First-principles data

Compound, Symmetry, Method, Remark, Energy of formation [eV per atom]
trigonal Y₂AuAlSe₅, "P3m1, #156", LDA, doubtful: it includes the strain energy of another functional's geometry, -1.09
hexagonal VMoN₂, "P6̄m2, #187", RPBE, doubtful: it includes the strain energy of another functional's geometry, -0.66
trigonal BaNa₂S₂, "P3̄m1, #164", r2SCAN+D3(BJ), -, -1.80
monoclinic TiPtS₄, "P2/m, #10", r2SCAN, doubtful: it includes the strain energy of another functional's geometry, -0.88